Al2S3 (aluminum sulfide) [C2/c], on the lattice of Al2Se3 by r²SCAN-L (remark: doubtful: a control may not isolate what it is meant to, or may not be quite as described) -> calculated smallest direct gap 1.913 eV [measured: unstrained Al2S3 (P61): band gap = 4.1 eV]
ZnAl4As4S [R3m], -1.2% biaxial strain in the (0001) plane by GW (G0W0@r²SCAN) -> calculated smallest direct gap 2.495 eV
4H-zinc sulfide [P6_3mc], +1.8% shear strain between [0001] and [1-100] by HSE06 -> calculated smallest direct gap 3.306 eV, energy relative to the unstrained cell 0.626 meV/atom, shear stress 0.532 GPa [measured: unstrained ZnS (4H, P63mc): band gap = 3.85 eV]
Ga6S2OSe6 [Imm2], on the lattice of Al6S2OSe6 by GW (G0W0@r²SCAN) -> calculated smallest direct gap 3.109 eV
Zn2Cd2SSeTe2 [Amm2], -2.4% biaxial strain in the (001) plane by GLLB-SC -> calculated smallest direct gap 1.121 eV
SnHg2ZnTe4 [R3m] by r2SCAN -> calculated smallest direct gap 0.611 eV
YAuO2 [P6_3/mmc], +1% biaxial strain in the (0001) plane by HSE06@PBE -> calculated smallest direct gap 3.423 eV
C5FeO5 [C2/c] by evGW0@r²SCAN -> calculated smallest direct gap 6.822 eV
Ag3TlHfS4 [P-43m] by RS-DDH -> calculated smallest direct gap 3.834 eV
SrSiVBiO8 [P3] by PBEsol -> calculated smallest direct gap 1.359 eV
Li2HPS4 [P1], -1% uniaxial strain along [100] by HSE06 -> calculated smallest direct gap 3.768 eV, energy relative to the unstrained cell 0.155 meV/atom, uniaxial stress, positive in tension -0.206 GPa
RbNaTa2O6 [Amm2] by r²SCAN+rVV10 -> calculated smallest direct gap 2.797 eV